r2SCAN+rVV10 run on La4GeBiTe2 in P2/m finished: density of states at the Fermi level with spin-orbit coupling = 0.31 per eV per atom